Computed values

Formula; Symmetry; Case; Functional; Remark; PL FWHM (0 K, hole capture, initial charge +4) [eV]
monoclinic hafnium oxide; No. 14; Te(O) center, on the O site with 4 Hf neighbours at a mean 2.20 Å, net spin 1 μB at charge +5 and 0 μB at charge +4, in a metastable form at charge +4; DD-r2SCAN; "it has rearranged away from the named sites; one charge is never the lowest (negative U); an unsure charge correction; the host also self-traps holes; such values missed their lab check"; 0.45